Simulation summary

Crystal	Symmetry	Case	Theory	Softest optical mode frequency at q = 0 (negative if unstable) [1/cm]
Si5C3	R3m	+2% uniaxial strain along [0001], other dimensions held	r2SCAN	110.7